First-principles data

rev-vdW-DF2 gives CH3CCHCCH3 adsorbed on Al/Sc-terminated Al3Sc(111) (remark: this method missed its lab check) a formation energy referenced to gas-phase CH4 and H2 of 3.90 eV.
rev-vdW-DF2 gives the elementary step CH3C(C)C(CH2)CH3* + * → CH3C(CH2)C(C)CH2* + H* on Ru(10-15) a C-H bond length in the transition state (breaking bond) of 1.40 Å, an absolute value of the transition-state imaginary frequency, frozen slab of 691 1/cm, a Q_ads^TS (Bader, net) of -0.82 e and a ΔZPE‡ (forward) of -0.10 eV.
PBEsol on HSE06 geometries predicts that Fe on Si's site in diamond cubic Si (space group Fd-3m) (charge 0, spin 2, about Cs symmetry, nucleus: Si with 4 Si at 2.33 to 2.36 Å, 3.9 Å from the atom with the most spin, mean of 2 alike) (remark: not a gapped ground state in this method; the isotropic part lacks core polarization) has a ²⁹Si isotropic hyperfine coupling constant of -5.03 MHz and an anisotropic part b of the silicon-29 hyperfine interaction (where A∥ = a + 2b) of -1.12 MHz.
r²SCAN-D4//ωB97X-D3(BJ) gives the gas-phase reaction Hf(N(CH3)2)3Cp + SiH(NH2)3 → HfH(N(CH3)2)2Cp + Si(NH2)3(N(CH3)2) (second reactant: a molecular model of a hydride on nitride; surface modeled: silicon nitride) (remark: not checked against measurements) a singlet TS enthalpy at 298 K with respect to the isolated reactants (step 1 of 2) of 26.1 kJ mol⁻¹.
DFT-r2SCAN gives a Ga atom (with a share of the trapped electrons; neighbours O at 1.89, 1.97 and 2.03 Å; nearest metal Zn at 2.46 Å; 2.71 Å from the defect) at interstitial H (charge -1; as a hydroxyl; nearest metals In at 2.6 Å, In at 2.6 Å, Ga at 2.7 Å, Ga at 2.8 Å and In at 2.8 Å) in InGaZnO4 (amorphous, low density, 5.24 g/cm³) (remark: a learned potential made the glass; metals trap two of the electrons, and in HSE06 such forms are almost never as stable as charge +1) a gain ΔN_s in sphere-integrated s-state occupation, referenced to the same atom in the defect-free system of 0.16.
ωB97M-V//PBE0-D3(BJ) gives gaseous [V(NHMe)4]2 (remark: spin-contaminated; a ground state's spin is unsure) an energy of the triplet relative to the singlet of 0.5 kJ mol⁻¹.
DFT-HSE06 predicts that a vanadium-on-lanthanum substitution in hexagonal lanthana (space group P-3m1, no. 164) (energetically preferred configuration in each charge state) (remark: the supercell may bias an open shell's anisotropy; not checked against measurements) has a formation energy shift per percent of tensile biaxial (001) strain, q = +1, at E_F = E_V of 181 meV/%, a strain derivative of the defect formation energy for uniaxial stress along [100] (tensile strain positive), charge state +1, E_F at the VBM, minimum over defect orientations of 22 meV/% and a maximum strain derivative of the defect formation energy over orientations, uniaxial tension along [100], charge state +1, Fermi level at the VBM of 35 meV/%.
r²SCAN-D4//ωB97X-D3(BJ) gives gaseous GaMe2(NHMe) (name: dimethyl(methylamido)gallium) (remark: not checked against measurements) an ionization energy (adiabatic) of 7.70 eV.
ωB97M-V//ωB97X-D3(BJ) predicts that gaseous BH2(CO) (name: carbonyldihydridoboron) has a B 2p contribution to the orbital occupied by the extra electron at the optimized anion geometry of 49 %, a C 2p contribution to the orbital occupied by the extra electron at the optimized anion geometry of 26 %, an O 2p contribution to the orbital occupied by the extra electron at the optimized anion geometry of 22 % and a √⟨r²⟩ of the excess-electron orbital at the anion's equilibrium structure of 1.7 Å.
DFT-r2SCAN gives an O atom (bonded to 2 In and 2 Zn; 3.23 Å from the defect) at an O vacancy holding one H (charge +1; as H on metal; the missing O was bonded to 2 In and 1 Zn; nearest metals In at 2.1 Å, In at 2.1 Å, Zn at 2.2 Å, In at 3.2 Å and Zn at 3.2 Å) in amorphous In-Ga-Zn-O (In:Ga:Zn = 5:1:3) (remark: such values missed their lab check; a learned potential made the glass) a ¹⁷O quadrupole coupling constant (C_Q) of 5.36 MHz and an EFG asymmetry parameter η of 0.13.
BEEF-vdW on rescaled rev-vdW-DF2 geometries gives Mo in place of one Ti atom 0.2 Å below the TiN(100) surface (remark: the same calculation in rev-vdW-DF2 missed its lab check on pure metals; run without spin, though it may be magnetic) a substitution energy of Mo for Ti relative to bulk Mo and bulk Ti of 2.91 eV and a segregation energy ΔE_seg referenced to a like site 4.2 Å beneath the surface (negative values favour this site) of -0.21 eV.
ωB97X-D3(BJ) predicts that the bimolecular gas-phase O-transfer step from MoOCl3 + CO to MoCl3 + CO2 has a Hirshfeld charge q(Mo) in the first product of 0.56 e, a C-O distance (new bond, second product) of 1.16 Å, a Mayer bond order of the new C-O bond in the second product of 2.11 and a C Hirshfeld charge (product 2) of 0.35 e.
RPBE//rev-vdW-DF2 gives the decomposition of adsorbed SiClF2 to adsorbed SiF2 and adsorbed Cl on the silicon-terminated (10-11) face of hexagonal MoSi2 (remark: the saddle has no imaginary mode on a rigid slab) a barrier height from the adsorbed reactant to the transition state of 0.17 eV.
PBEsol on r²SCAN geometries predicts that amorphous InGaZnO4 with one added La atom (q = +3, mean over supercells) (remark: not checked against measurements; a learned potential made the glass; a lower path may be missing) has an overall barrier to travel 10 Å from the most stable position of 3.35 eV.
DFT-r2SCAN predicts that an O atom (bonded to 2 In and 1 Zn; 3.89 Å from the defect) at interstitial H (charge -1; as a hydroxyl; nearest metals In at 2.4 Å, Zn at 2.6 Å, In at 2.8 Å, In at 2.8 Å and In at 3.1 Å) in amorphous In-Ga-Zn-O (In:Ga:Zn = 4:1:1) (remark: not checked against measurements; a learned potential made the glass; metals trap two of the electrons, and in HSE06 such forms are almost never as stable as charge +1; includes a lasting rearrangement of the glass; without the cell's charged background, about 0.2 eV higher per unit of positive charge; with the core hole its sign may differ) has an initial-state chemical shift of the O 1s binding energy from its mean in the defect-free film of -0.14 eV and an initial-state ΔBE(O 1s) vs. the same atom without the defect of 0.25 eV.
r²SCAN-D4//ωB97X-D3(BJ) gives the gas-phase dissociative electron attachment e⁻ + TeH(SiMe3) → Te(SiMe3)⁻ + H (remark: not checked against measurements) a 0 K thermochemical limit for the reaction of 0.55 eV.
ωB97X-D3(BJ) gives gaseous GeH3CH2CH3 a dipole moment μ of 0.81 D.
RPBE//r²SCAN+rVV10 gives the etch step (*O)Si(OH)3 + HCOOH(g) → *OH + Si(OCHO)(OH)3(g) (HCOOH breaking the last Si-O back bond; once the site has reacted with 2 H2O) on amorphous SiO2 surface with a coverage of 4.1 OH/nm² (at the Si atom initially coordinated to four O atoms at 1.61, 1.61, 1.63 and 1.65 Å, breaking the 1.63 Å bond, 1.45 nm² supercell) (remark: not checked against measurements; one patch of a glass that a learned potential made; one site of one small amorphous model; the surface is metastable, as it has a lower form) a reactant adsorption energy (negative if bound) of -0.18 eV, an energy of the separated products relative to the separated reactants of 0.12 eV, a reaction energy before product desorption (relative to isolated reactants) of -0.03 eV and a desorption energy of the gas-phase product of 0.14 eV.
PBEsol + non-self-consistent spin-orbit coupling on rescaled r²SCAN geometries predicts that a free-standing (100) nanofilm (thickness 0.95 nm) of molybdenum (Mo) (space group Im-3m, no. 229) (6-layer slab at 300 K, current in the [011] direction) (remark: not checked against measurements) has a width-normalized ballistic conductance of 11.3 G₀/nm, a ballistic electrical conductance divided by cross-section area of 0.934 ×10¹⁵ S/m², a ballistic conductance per area normalized to the bulk value of 0.764 and a (σ/τ)/(σ/τ)_bulk at equal constant τ of 0.394.
B2GP-PLYP-D3(BJ)//ωB97X-D3(BJ) predicts that dissociative electron ionisation of an isolated CF2Br2 molecule giving neutral CF2Br, Br⁺ and 2 outgoing electrons (remark: this method's mean absolute error is over its lab check's limit) has a 0 K thermochemical limit for the reaction of 14.31 eV.
HISS gives an O vacancy near the interface of HfO2/SiO2 on Si(001) (model 2) (0.8 Å into the amorphous SiO2 from interface 1, the upper (001) face of Si against SiO2, total charge 0, reaction: Si-Si + H2O → Si-OH + H-Si) (remark: one path at one site in one model; not checked against measurements) an E_a,fwd of 1.04 eV, an E_TS − E_FS of 2.98 eV and an energy of reaction (final minus initial state) of -1.94 eV.
rev-vdW-DF2 predicts that SiH(CH3)3 adsorbed on the Ni (111) facet (remark: this method missed its lab check) has an adsorption energy ΔE_ads (exothermic negative) of -0.41 eV and a reaction energy to form it from the gases CH4, SiH4 and H2 of 0.27 eV.
PBEsol ΔSCF on HSE06 geometries gives an Al atom (bonded to 4 As at 2.48 Å; 6.6 Å into the In0.5Al0.5As from the interface) in a stack of fully strained In0.5Al0.5As on (001) In0.5Ga0.5As (remark: atoms' shifts narrowly missed their lab check; one small model of the interface; the alloy is an ordered stand-in; the frozen core made Al's shifts 12% off in test molecules) an Al 2p core-level shift with respect to the mean binding energy in the In0.5Al0.5As interior of 0.00 eV, an aluminum 2p binding energy shift excluding final-state effects, measured from the average line inside the In0.5Al0.5As of 0.00 eV and a final-state part of the Al 2p CLS (vs. In0.5Al0.5As interior mean) of 0.00 eV.
r²SCAN ΔSCF on r²SCAN+rVV10 geometries predicts that a Hf atom (in Cl3Hf; bonded to 3 Cl, and to 3 O of the surface) of the adsorbed product of the step O-H* + HfCl4 → O-HfCl3* + HCl on amorphous Al2O3 with a surface OH density of 7.2 nm⁻² (adsorbed at an areal density of 0.90/nm²) (remark: not checked against measurements; one small patch, and a learned potential made the glass; the surface is metastable, as it has a lower form; the product may have lower forms; less sure for a transition metal in a compound) has an E_B(Hf 4f7/2) − E_B(Hf 4f7/2 of Hf bonded to 4 Cl in gas-phase HfCl4) of -2.06 eV, an initial-state part of BE(Hf 4f7/2) − BE(4f7/2 of Hf bonded to 4 Cl in HfCl4 gas) of -1.16 eV and a Hf 4f7/2 core-level shift minus its initial-state part, relative to Hf bonded to 4 Cl in gas-phase HfCl4 of -0.90 eV.
ωB97M-V//ωB97X-D3(BJ) gives Cl⁺ elimination from MgClBr⁺ in vacuum to yield MgBr (remark: not checked against measurements) a reaction energy for dissociation at 0 K of 7.09 eV.
optB88-vdW//rev-vdW-DF2 predicts that the reaction cyclo[CH2CH2CH2CH2CH2CH]* → cyclo[CH2CH2CH2CH2CHCH]* + H* on Rh(211) (remark: not checked against measurements) has a reaction energy at infinite separation of the adsorbed species of -0.52 eV.
DFT (LDA) gives polar orthorhombic (Pca21) Hf0.5Zr0.5O2 with La on 12.5% of the cation sites and Nb on 12.5% of the cation sites (stress-free, one quasi-random Hf12Zr12La4Nb4O64 cell) (remark: linear only in small fields) a mean static dielectric constant at fixed strain of 28.9, a static dielectric tensor component ε_11 at fixed strain, with 1 along the long axis a of 23.7, a static dielectric constant along b at fixed strain of 29.9 and an ε_33^S (static, polar axis c) of 33.0.
DFT-r2SCAN gives a germanium vacancy close to the interface between SiO2 and Si0.75Ge0.25(001) strained to the Si lattice constant (2.1 Å into the Si0.75Ge0.25 from interface 1, at a site bonded to 1 Ge + 3 Si, Fermi level at the VBM of Si0.75Ge0.25, against Ge) (remark: one site in one model; the defect moves or rebonds away from this site; includes a wider rearrangement of the stack; not checked against measurements) a formation energy, charge state 0 of 1.93 eV.
transition-state theory on HSE06-D3(BJ)//r²SCAN+rVV10 gives the reaction N-H* + MoCp2H2 → N-MoH2(C5H5)* + CpH (MoCp2H2 = bis(cyclopentadienyl)dihydridomolybdenum) at a full inhibitor layer of acetylacetone (enol) (bound by Hacac + NH2* → C5H7O2* + NH3; 3.4 per nm²) on amorphous Si3N4 with 4.3 NH2 and 4.3 NH per nm² (1.16 nm² cell, gas at 10 Pa) (remark: not checked against measurements; a structure isn't fully relaxed; from a constrained structure, not a true saddle; its edge-sharing tetrahedra may be unusually reactive; one patch of a glass that a learned potential made; the slab has a lower form; with estimated vibrations) a log10[k(250 °C)/s⁻¹] for the adsorbed precursor state reacting of -64.8.
ωB97X-D3(BJ) gives the gas-phase reaction between MoCl4 and SiH2 yielding the insertion product Mo(SiH2Cl)Cl3 a Δ_rS(298 K, 1 bar) of -141.2 J/(mol K) and a ZPE contribution to the enthalpy of reaction of 16.7 kJ mol⁻¹.
r²SCAN-D4//ωB97X-D3(BJ) gives the gas-phase dissociative electron attachment e⁻ + Ga(iPr)2 → Ga(iPr) + iPr⁻ (remark: not checked against measurements) a 0 K thermochemical limit for the reaction of 1.50 eV.
r²SCAN+rVV10//rev-vdW-DF2 gives the reaction Ti(N(CH3)2)Cl* → TiCl* + N(CH3)2* on Si-terminated C54-TiSi2(111) (remark: the same calculation in rev-vdW-DF2 missed its lab check) a barrier height from the adsorbed reactant to the transition state of 0.20 eV.